a-InGaZnO (In:Ga:Zn = 4:1:1) with one O atom replaced by F, at an O site originally bonded to In at 2.07 Å, In at 2.10 Å, In at 2.23 Å by HSE06 (relaxed in HSE06) (remark: a learned potential made the glass; not checked against measurements; one site in one model) => reaction energy of filling the O vacancy (negative if favourable) (from ½F2, charge 0 when empty and +1 when filled, Fermi level at the conduction band minimum) -4.67 eV, reaction energy of filling the O vacancy (negative if favourable) (from ½F2, charge +2 when empty and +1 when filled, Fermi level at the conduction band minimum) -4.30 eV
reaction Al(CH3CH(CH2)CH3)2(CH3CH(CH3)O)* → Al(CH3CH(CH2)CH3)(CH3CH(CH3)O)* + CH3CH(CH2)CH3* on Al-terminated Al3Ti(110) by r²SCAN+rVV10//rev-vdW-DF2 (remark: the same calculation in rev-vdW-DF2 missed its lab check; no saddle, as the path falls straight to the products; the top lies below the separated reactants or products) => energy of the proposed path's top above the adsorbed reactant -0.08 eV, energy of the proposed path's top relative to the gas-phase reactant -2.16 eV
dissociation of adsorbed N2 into 2 adsorbed N atoms on Al/Sc-terminated Al3Sc(111) by harmonic transition-state theory on RPBE//rev-vdW-DF2 => log10 of the backward rate constant in s⁻¹ (300 °C, per site at unit coverages) -5.7, log10 of the reaction probability per collision from the gas (300 °C) -10.4
cubic gallium monoarsenide, Ir interstitial (Ir_i), net spin 1 μB at charge +2 and 2 μB at charge +1 by r2SCAN (remark: the spin is unsure; this method missed its lab check) => transition level above valence band (+2/+1) 0.09 eV, transition level below conduction band (+2/+1) 0.87 eV
N on O's site in amorphous In-Zn oxide (In:Zn = 5:1), at an O site originally bonded to Zn at 1.93 Å, In at 2.10 Å, In at 2.14 Å, Fermi level at the conduction band minimum, against ½N2 and ½O2 by DD-PBE0 (remark: a learned potential made the glass; not checked against measurements, and a related check on crystals missed; one site in one model) => formation energy (charge +1) 4.54 eV, formation energy (charge -1) 4.31 eV
the gas-phase dissociation BH3(NMe3) → BH2(NMe3) + H by PBE0-D3(BJ)//ωB97X-D3(BJ) (remark: not checked against measurements) => bond dissociation energy at 0 K 4.15 eV
Ta (space group Im-3m), in tension along [210], other stresses relaxed by r2SCAN => strain energy (at 15% tensile strain) 152.5 meV/atom, strain energy (at 17.5% tensile strain) 195.7 meV/atom, strain energy (at 18.8% tensile strain) 217.3 meV/atom, strain energy (at 20% tensile strain) 237.5 meV/atom
Br in place of one Si atom 3.1 Å below the Ni-terminated δ-Ni2Si(100) surface, axes b < a < c by RPBE on rescaled rev-vdW-DF2 geometries (remark: the same calculation in rev-vdW-DF2 missed its lab check on pure metals; the clean slab may be magnetic) => substitution energy (Br taken from gaseous HBr minus ½ H2, Si returned to solid Si) 4.65 eV
InGaZnO4 in a low-density amorphous state at 5.53 g/cm³, O atom (of a hydroxyl; neighbours Zn at 1.99 Å (which has 4 O), Ga at 2.07 Å (5 O), In at 2.22 Å (3 O); H at 0.970 Å; 0.97 Å from the defect) at interstitial H (charge -1; as a hydroxyl; nearest metals Zn at 2.5 Å, Ga at 2.6 Å, In at 2.7 Å, Zn at 2.8 Å and Ga at 3.0 Å) by r2SCAN (remark: such values missed their lab check; a learned potential made the glass; the structure isn't a minimum in HSE06; metals trap two of the electrons, and in HSE06 such forms are almost never as stable as charge +1; includes a lasting rearrangement of the glass) => quadrupole coupling C_Q of ¹⁷O -6.46 MHz, field-gradient asymmetry η 0.27
WSi2 (tungsten silicide) (space group I4/mmm, No. 139), isolated [100] nanowire with a diameter of 0.46 nm, made, 4 atoms per repeat, as W2Si2, 300 K, current along the wire by RPBE on rescaled r²SCAN geometries (remark: not checked against measurements; the relaxation wasn't fully converged; functionals differ widely on its moments) => ballistic conductance 3.68 G₀, ballistic conductance per cross-sectional area 1.67 ×10¹⁵ S/m², ratio to the bulk's ballistic conductance per area 12.8, ratio to the bulk's conductivity (at the same constant relaxation time) 12.7, share of the ballistic conductance in the majority spin channel 54 %
the reaction MoO2(C2H4)I* → MoO2I* + C2H4* on Mo(110) by harmonic transition-state theory on RPBE//rev-vdW-DF2 (remark: a bond is so stretched that an adsorbate may be little more than its pieces) => log10 of the backward rate constant in s⁻¹ (300 °C, per site at unit coverages) 3.1
vapor-phase ligand metathesis of NbF5 with AlCl3 giving NbClF4 and AlCl2F by collision-limit rate theory on CCSD(T)//ωB97X-D3(BJ) (remark: not checked against measurements; no saddle was found, and the real rate may be far lower; the pair may be trapped as a complex) => log10 of an upper bound on the rate constant in cm³ molecule⁻¹ s⁻¹ (100 °C, high-pressure limit) -9.7, log10 of an upper bound on the rate constant in cm³ molecule⁻¹ s⁻¹ (200 °C, high-pressure limit) -9.6, log10 of an upper bound on the rate constant in cm³ molecule⁻¹ s⁻¹ (300 °C, high-pressure limit) -9.6, log10 of an upper bound on the rate constant in cm³ molecule⁻¹ s⁻¹ (400 °C, high-pressure limit) -9.5
the transition state for diffusion of H into the Ru(0001) surface, the most weakly bound atom of an adsorbed layer of 10.5 H atoms/nm² (6 per cell), with the others left on the surface, between its most stable site on the surface and that up to 2.15 Å deep by rev-vdW-DF2 (remark: the saddle leads to a state with another adatom moved) => height of H above the clean surface's top atoms -0.73 Å, distance from H to the nearest Ru 1.81 Å, distance from H to the nearest other H of the layer 2.74 Å, Bader charge of H -0.17 e
carbon at the [1-10] tilt Σ11 (113) symmetric coincidence-site-lattice grain boundary in FCC Ir, one solute atom per 0.86 nm² by PBEsol (remark: only its sign in r2SCAN was checked against measurements) => Rice-Wang change in the work of separation per solute atom (negative if embrittling) (solute at its most stable site on either fracture surface) -1.71 eV
the aqueous half-reaction [Fe(CN)5(H2O)]²⁻ + e⁻ ⇌ [Fe(CN)5(H2O)]³⁻, ligand, in any protonation state: cyanide by ωB97M-V/C-PCM//B3LYP-D4 with no outer waters and a literature proton hydration energy (remark: the same calculation in ωB97M-V/SMD missed its lab check; a species may have a lower form) => standard reduction potential vs SHE 0.13 V
α-PbO2-type TiO2 with 2 Pb for Ti and 2 O vacancies in 8 formula units, lowest arrangement found, stress-free, space group P1 by r²SCAN+rVV10 (remark: not checked against measurements; the α-PbO2-type cell is probably only metastable; the α-PbO2-type cell is partly reconstructed; the α-PbO2-type cell's phonons weren't tested) => mean bond length of Ti 1.890 Å, effective coordination number of Ti 4.5, mean bond length of Pb 2.432 Å, effective coordination number of Pb 5
wurtzite aluminium nitride (space group P6_3mc, No. 186), O substituting for N (ON), with the pure elements as reservoirs by HSE06 (remark: not checked against measurements) => formation energy with Fermi level in mid gap -2.11 eV, most stable charge with Fermi level in mid gap 1 e, formation energy with Fermi level at valence band top (charge +1) -4.91 eV
amorphous oxide with a metal composition of In:Ga:Zn = 1:3:6, Zn atom (bonded to 5 O at 1.94 to 2.25 Å), defect-free, quenched sample 1 by r²SCAN with semicore states (remark: such values missed their lab check; a learned potential made the glass) => quadrupole coupling C_Q of ⁶⁷Zn -20.7 MHz
hydroxylated α-cristobalite SiO2(101) (single silanols, 4.9 OH/nm²), surface Si atom (bonded to 3 O, and to Al of the adsorbate; 1.7 Å below the adsorbate-free surface's top heavy atom) beside reacted AlCl (turned into AlClHO (with OH from the slab, on O and Si)), coverage 0.61 per nm² by PBEsol ΔSCF on r²SCAN+rVV10 geometries (remark: its lab check passed, but had no case like this; other products may be lower) => core-level Si 2p3/2 binding energy (from the vacuum level of the adsorbate-free surface, calibrated to one measured line) 107.35 eV, core-level Si 2p3/2 binding-energy shift (relative to the substrate's own line) -1.05 eV
bare Pt(111), reaction Hf(OtBu)4 → Hf(OtBu)3* + OtBu* (Hf(OtBu)4 = tetrakis(tert-butoxo)hafnium), 1.67 nm² cell by r²SCAN+rVV10 (remark: its electronic state is in doubt; the saddle may be that of another motion) => Hf-O distance at the transition state (a bond that the reaction breaks) 3.69 Å, lower bound on the transition state's imaginary frequency 126 cm-1
a-InGaO (In:Ga = 1:5), Ga atom (neighbours O at 1.90, 1.92, 1.93 and 2.06 Å; nearest metal Ga at 2.79 Å; 1.58 Å from the defect) at an O vacancy (charge +1; the missing O was bonded to 1 In and 2 Ga; nearest metals Ga at 1.6 Å, Ga at 1.7 Å, In at 2.6 Å, Ga at 3.3 Å and In at 3.7 Å) by HSE06 on r²SCAN geometries (remark: a learned potential made the glass; this form is never the stable one in HSE06) => net s spin on the atom (in its PAW sphere) 0.038 electrons, net p spin on the atom (in its PAW sphere) 0.037 electrons, net d spin on the atom (in its PAW sphere) 0.009 electrons
amorphous oxide with a metal composition of In:Ga:Zn = 1:3:2, In atom (with a share of the trapped electrons; neighbours O at 2.06, 2.17, 2.24 and 2.43 Å; nearest metal Ga at 2.57 Å; 4.96 Å from the defect) at an O vacancy holding one H (charge -1; as H on metal; the missing O was bonded to 2 Ga and 1 Zn; nearest metals Zn at 1.9 Å, Ga at 2.0 Å, Ga at 2.7 Å, Ga at 3.2 Å and In at 3.4 Å) by LAK ΔSCF on r²SCAN geometries (remark: not checked against measurements; a learned potential made the glass; metals trap two of the electrons, and in HSE06 such forms are almost never as stable as charge +1; without the cell's charged background, about 0.2 eV higher per unit of positive charge) => core-level In 3d binding-energy shift (relative to its element's mean in the defect-free film) -0.50 eV
wet-chemical oxidation of the Ge-H bond in Ge(GeH3)2(OH)-H (cluster model for Ge) with an aqueous H2O2 solution, 3 further explicit waters, etchant at 1 mol/L, one-step oxidation by ωB97M-V/SMD//B3LYP-D4 (remark: this method missed its lab check; probably too high, as this functional overestimates saddles with a long O-O bond) => electronic energy of the transition state relative to the separated reactants (Ge-O forms, H-O forms, Ge-H breaks, O-O breaks and H transfer) 103.8 kJ/mol
gas-phase dissociative ionization e⁻ + c-Si5H10 → H9Si5 (SMILES [SiH]1[SiH2][SiH2][SiH2][SiH2]1) + H⁺ + 2 e⁻, parent molecule: cyclopentasilane by B2GP-PLYP-D3(BJ)//ωB97X-D3(BJ) (remark: not checked against measurements) => thermochemical threshold energy at 0 K 17.12 eV